Computed values

DFT-r2SCAN run on ZnHOF (R3m, rhombohedral), starting from the R3m structure (remark: without LO-TO splitting) finished: highest optical phonon frequency at Γ = 3468 cm^-1